{"formula": "α-PbO₂(010) surface", "sg": "Pbcn", "case": "8.9 Å film", "xc": "HSE12s", "electron affinity [eV]": 7.31}
{"formula": "CoPS(001) surface", "sg": "P2₁/c", "case": "13.3 Å film", "xc": "vdW-DF3-opt1", "electron affinity [eV]": 5.12}
{"formula": "CaHgBr2", "sg": "R-3m", "case": "(11-20) surface, 6.2 Å film", "xc": "HISS", "electron affinity [eV]": 1.97}
{"formula": "GaAl3N3As", "sg": "P3m1", "case": "(11-20) surface, 4.9 Å film", "xc": "HSE03+SOC", "electron affinity [eV]": 3.70}
{"formula": "CrKCs₂Br₆(110) surface", "sg": "Fm3̄m", "case": "15.7 Å film", "xc": "r²SCAN", "electron affinity [eV]": 4.21}
{"formula": "Al₃RhS₆(112̄0) surface", "sg": "R3̄", "case": "12.0 Å film", "xc": "HISS", "electron affinity [eV]": 5.42}
{"formula": "Fr₅Br₂I₃(110) surface", "sg": "C2/m", "case": "10.1 Å film", "xc": "GGA-PBEsol", "electron affinity [eV]": 1.82}
{"formula": "Sr₄O₃F₂(010) surface", "sg": "C2/m", "case": "7.2 Å film", "xc": "HSE", "electron affinity [eV]": 1.22}
{"formula": "Pt2AuTe3", "sg": "P-3m1", "case": "(0001) surface, 5.1 Å film", "xc": "HSE", "electron affinity [eV]": 4.97}
{"formula": "CdRb₂O₂(001) surface", "sg": "Pbcn", "case": "9.4 Å film", "xc": "SG4", "electron affinity [eV]": 1.73}
{"formula": "LiCdI3", "sg": "C2/m", "case": "sheet, 1 layer", "xc": "HSE06+D3", "electron affinity [eV]": 3.15}
{"formula": "Hg₄CdSe₂Te₃(100) surface", "sg": "I4̄m2", "case": "9.0 Å film", "xc": "HSE", "electron affinity [eV]": 4.32}
{"formula": "Sb₂AsS₂", "sg": "C2/m", "case": "atomically thin sheet, 3 layers", "xc": "rVV10", "electron affinity [eV]": 3.98}
{"formula": "SnGe₃(112̄0) surface", "sg": "R3m", "case": "6.3 Å film, hydrogen-capped", "xc": "GGA-PBEsol", "electron affinity [eV]": 3.62}
{"formula": "LiMgN", "sg": "F-43m", "case": "(110) surface, 3.5 Å film", "xc": "DFT-LDA", "electron affinity [eV]": 2.44}
{"formula": "CoSeBr", "sg": "C2/m", "case": "atomically thin sheet, 1 layer", "xc": "rVV10", "electron affinity [eV]": 4.80}